First-principles data

Crystal  Space group  System  Functional  Remark  Surface energy γ [J/m²]
TaV2Ru  F-43m  (110) surface, 6.5 Å film  TM  doubtful: it includes the strain energy of another functional's geometry  3.26